Simulation summary

Si vacancy with added 2 H near the interface of SiO2 on 4H-SiC(11-20), interface 1, 2.3 Å inside the 4H-SiC / r²SCAN (remark: one site in one model; the defect moves or rebonds away from this site; a broken-symmetry spin state; not checked against measurements) / binding energy (positive if bound) relative to 2 separate atoms of interstitial H 6.8 Å into the 4H-SiC (Fermi level at the VBM of 4H-SiC) 2.57 eV